Calculated properties

low-density a-InGaZnO4 (ρ = 5.53 g/cm³), In atom (neighbours O at 2.10, 2.12, 2.16, 2.20 and 2.25 Å; nearest metal Ga at 2.95 Å; 2.52 Å from the defect) at an O vacancy (charge +1; the missing O was bonded to 2 In and 1 Ga; nearest metals Ga at 1.9 Å, In at 1.9 Å, In at 2.5 Å, Zn at 3.2 Å and In at 3.5 Å) by LAK on r²SCAN geometries (remark: not checked against measurements; a learned potential made the glass; the isotropic part lacks core polarization; this form is never the stable one in HSE06) → ¹¹⁵In isotropic hyperfine coupling constant 20.6 MHz, ¹¹⁵In hyperfine coupling tensor principal component (smallest in magnitude) 18.5 MHz, ¹¹⁵In hyperfine interaction along the principal axis of second-strongest coupling 19.2 MHz, largest-magnitude principal value of the ¹¹⁵In hyperfine tensor 24.1 MHz